Ag on Hf's site in monoclinic HfO2 in P21/c (charge -2, spin 1/2, about C1 symmetry, nucleus: Hf with 7 O at 1.99 to 2.27 Å, 3.7 Å from the atom with the most spin) was studied in HSE06 (remark: hardly checked against measurements for such a metal; the isotropic part lacks core polarization), where its A_iso(¹⁷⁷Hf) equals 12.4 MHz and its axial part (A∥ − A_iso)/2 of the ¹⁷⁷Hf hyperfine tensor equals 1.18 MHz.
The (Ga_Hf + W_Hf) complex in ordered Hf0.5Zr0.5O2 in Pc (polar orthorhombic phase, Hf and Zr in alternate (001) planes, charge 0, spin 1/2, about C1 symmetry, nucleus: Hf with 7 O at 2.02 to 2.27 Å, 3.77 Å from the atom with the most spin) was studied in HSE06 (remark: hardly checked against measurements for such a metal; the isotropic part lacks core polarization), where its A_iso(¹⁷⁷Hf) equals 3.51 MHz and its axial part (A∥ − A_iso)/2 of the ¹⁷⁷Hf hyperfine tensor equals 0.34 MHz.